{"formula": "a-InGaZnO (In:Ga:Zn = 1:1:2)", "case": "Zn atom (bonded to 4 O; 2.59 Å from the defect) at interstitial H (charge -1; as a hydroxyl; nearest metals Zn at 2.4 Å, Zn at 2.5 Å, Zn at 2.6 Å, Zn at 2.7 Å and In at 2.8 Å)", "xc": "r2SCAN", "remark": "such values missed their lab check; a learned potential made the glass; it may ionize in a larger cell; metals trap two of the electrons, and in HSE06 such forms are almost never as stable as charge +1", "quadrupole coupling C_Q of ⁶⁷Zn [MHz]": 21.7, "field-gradient asymmetry η": 0.57}
{"formula": "HfZrO₄", "sg": "No. 7", "case": "nitrogen–tantalum defect pair (N_O–Ta_Hf), polar orthorhombic phase, Hf and Zr in alternate (001) planes, charge +1, spin 1/2, on the O site with 2 Hf and 1 Zr at a mean 2.11 Å, about C1 symmetry, nucleus: O with 2 Hf at 2.03 to 2.16 Å and 1 Zr at 2.15 Å, 2.68 Å from the atom with the most spin", "xc": "HSE06", "remark": "this charge is never the stable one", "net p spin on the atom (in its PAW sphere) [electrons]": 0.032}
{"formula": "InP", "case": "substitutional copper on the indium site, total spin moment of 2 μB in the 0 charge state and 1 μB in the -1 charge state", "xc": "HSE06", "remark": "such energies were too low in their lab check", "vertical emission energy if radiative (electron capture at charge 0) [eV]": 1.01, "vertical photoionization energy (hole release from charge 0) [eV]": 0.34}
{"formula": "Si₂N₂O", "case": "lattice O atom given an initial recoil energy, Si2N2O-type structure (a > b > c), 2 Si neighbours, 200 atoms, 0 K, knock-on launched ≈3° from [010], 74° off the nearest bonded-neighbour direction, 1.6 Å impact parameter with the Si atom 0.4 Å ahead, single 18.8 eV recoil", "xc": "r²SCAN molecular dynamics", "kinetic energy of the struck atom (at 28.3 fs) [eV]": 3.81, "kinetic energy of the struck atom (at 41.78 fs) [eV]": 2.86, "kinetic energy of the struck atom (at 63.41 fs) [eV]": 1.15, "kinetic energy of the struck atom (at 94.25 fs) [eV]": 0.21, "kinetic energy of the struck atom (at 141.12 fs) [eV]": 0.00, "kinetic energy of the struck atom (at 209.39 fs) [eV]": 0.03}
{"formula": "monoclinic HfO2", "sg": "P21/c", "case": "Ca on Hf's site next to a vacancy of O, on the O site with 3 Hf neighbours at a mean 2.08 Å, net spin 0 μB at charge +2 and 1 μB at charge +1, in a metastable form at charge +2", "xc": "HISS", "remark": "may be a broken-symmetry spin state; one charge is never the lowest (negative U); the host also self-traps holes; such values missed their lab check", "vertical photoionization energy (hole release from charge +2) [eV]": 2.24}
{"formula": "fluorinated wurtzite ZnO(10-10) with 11.9 F/nm²", "case": "ligand transfer F* + MoO2Cl2 → Cl* + MoO2FCl, which hands Cl to a top Zn atom (originally bonded to 4 F and 1 O), 1.34 nm² surface cell", "xc": "r²SCAN+rVV10", "remark": "this method missed its lab check on barriers; a lower path may exist; a more strongly bound state lies off this path; includes a rearrangement after desorption; other bonds change too; the surface is metastable, as it has a lower form", "overall barrier (largest rise from any state to a later one, desorption included) [eV]": 0.47}
{"formula": "added W atom in a-Zr₂Al₂O₇", "case": "in charge state +5, E_F = (E_VBM + E_CBM)/2, averaged over the most favourable site per cell", "xc": "HSE06 on r²SCAN geometries", "remark": "not checked against measurements; a learned potential made the glass", "solution energy (against a free W atom) [eV]": -6.99}
{"formula": "hydrogen adatom on the Ir(211) surface precovered with 1.6 hfac per nm²", "case": "1.82 nm² cell, hfac: hexafluoroacetylacetonate", "xc": "RPBE//rev-vdW-DF2", "remark": "the same calculation in rev-vdW-DF2 missed its lab check on clean surfaces; the clean surface's cell may differ in width", "change in adsorption energy from the clean surface (positive if weaker) [eV]": 0.05}
{"formula": "pristine Cu₂O (111) facet", "case": "surface Cu atom (bonded to O, and to Zn of the adsorbate; 1.2 Å below the adsorbate-free surface's top heavy atom) beside reacted ZnEt2 (split into C2H5Zn (on Cu and O) and C2H5O (with O from the slab, with no bond to the surface)), surface coverage 0.81 nm⁻²", "xc": "r²SCAN on r²SCAN+rVV10 geometries", "remark": "another termination may be more stable; the surface is metastable, as it has a lower form; includes a rearrangement of the slab; other products may be lower", "Bader charge of Cu (ground state) [e]": 0.16, "Bader charge of Cu (with the core hole, counting its charge) [e]": 0.68}
{"formula": "IrSi", "sg": "No. 62", "case": "freestanding NW (wire axis ∥ [010], D = 1.05 nm), modeled as a periodic Ir₁₀Si₁₀ cell of 20 atoms", "xc": "r2SCAN", "remark": "magnetic here, unlike the bulk, perhaps spuriously; functionals differ widely on its moments; its moments gain little, and may vanish with more k-points", "largest atomic magnetic moment [μB]": 0.22, "lowest atomic magnetic moment (negative if opposed to the largest) [μB]": -0.04, "net sum of the atomic magnetic moments (per 20-atom cell) [μB]": 0.59}
{"formula": "SiH(CH₃)₂-OSiH₃ cluster (model of a silylated oxide or low-k film) undergoing Si-O bond scission by water with H₃PO₄ assistance in aqueous solution", "case": "explicit solvation by 3 further H2O, 1 mol dm⁻³ etchant, by an associative mechanism", "xc": "r²SCAN-D4/SMD//B3LYP-D4", "remark": "this method missed its lab check; in ωB97M-V/SMD it lies below a neighboring minimum, so is no barrier from that side", "Gibbs energy of the second transition state relative to the separated reactants (Si-O breaks and H transfer, 25 °C) [kJ/mol]": 90.0}
{"formula": "MoOCl adsorbed on the Si-terminated Mo₃Si(110) surface pre-covered by 11.8 O nm⁻²", "case": "surface cell area 1.35 nm²", "xc": "optB88-vdW//rev-vdW-DF2", "remark": "the same calculation in rev-vdW-DF2 missed its lab check on clean surfaces; the surface itself rearranges; the layer rearranges into a higher form than its reference, and a lower one may exist; the layer has a lower arrangement that the search missed", "adsorption energy (negative if bound) [eV]": -4.82, "change in adsorption energy from the clean surface (positive if weaker) [eV]": 0.27}